Calculated properties

reaction Ru(C2H5)Cp(CO)2* + H* → RuCp(CO)2* + C2H6* on Ru(10-11) by optB88-vdW//rev-vdW-DF2 (remark: the same calculation in rev-vdW-DF2 missed its lab check; the barrier may be far too high, as the path may not begin at the reactant's lowest pose) -> activation barrier from reactants adsorbed at infinite separation 1.63 eV